Computed values

Q: What does r2SCAN meta-GGA give for alpha-potassium octahydridotriborate?
A: The bulk modulus is 12 GPa.

Q: What does r2SCAN meta-GGA give for Ga3PdCa4 (Pmm2)?
A: The energy of formation is -0.58 eV/atom.